Simulation summary

Within r2SCAN meta-GGA, orthorhombic CaAgPb in No. 62 is found to have an enthalpy of formation of -0.5 eV atom⁻¹.
PdPtAu in Pmma was studied in r2SCAN meta-GGA, where its enthalpy of formation equals 0.0 eV atom⁻¹.
Within DFT (PBEsol), rhombohedral Ba2Mg14Al3 in No. 166 is found to have an enthalpy of formation of -0.1 eV atom⁻¹.
Within DFT (PBE), Cs3BP2 in C2/c is found to have an enthalpy of formation of -0.4 eV atom⁻¹.
CsFeTiO4 in P321 was studied in r²SCAN+U, where its enthalpy of formation equals -2.4 eV atom⁻¹.
cubic Tl2TaF6 in No. 216 was studied in r2SCAN meta-GGA, where its enthalpy of formation equals -2.6 eV atom⁻¹.
Within DFT (PBE), alpha-sodium thiophosphate is found to have an enthalpy of formation of -0.9 eV atom⁻¹.
Within r²SCAN+rVV10, monoclinic CeSeSI2 in No. 12 is found to have an enthalpy of formation of -1.3 eV atom⁻¹.
trigonal Rb2Pb3O7 in No. 157 was studied in r²SCAN+rVV10, where its enthalpy of formation equals -1.1 eV atom⁻¹.
MgFe2Br6 in Pnnm was studied in r²SCAN+U+rVV10, where its enthalpy of formation equals -1.1 eV atom⁻¹.
As measured, KCl (sylvite, Fm-3m) has a formation enthalpy of -435.9 kJ/mol (298 K). CsCl-type potassium chloride was studied in r2SCAN meta-GGA, where its enthalpy of formation equals -2.2 eV atom⁻¹.
Experimentally, TaFe2 (P63/mmc) has a formation enthalpy of -13.8 kcal/mol (298 K). TaFe2 in Fd-3m was studied in r2SCAN meta-GGA, where its enthalpy of formation equals -0.1 eV atom⁻¹.
Within r2SCAN meta-GGA, rhombohedral Y2ZnPbBi in No. 160 is found to have an enthalpy of formation of -0.7 eV atom⁻¹.
hexagonal ThCuSn in No. 194 was studied in r2SCAN meta-GGA, where its enthalpy of formation equals -0.5 eV atom⁻¹.
Within r2SCAN meta-GGA, tetragonal B2CSe in No. 122 is found to have an enthalpy of formation of 0.1 eV atom⁻¹.
In experiments on Mn2O3 (cubic, Ia-3), the formation enthalpy is -959 kJ/mol. Within r²SCAN+U, corundum-type Mn2O3 in R-3c is found to have an enthalpy of formation of -1.9 eV atom⁻¹.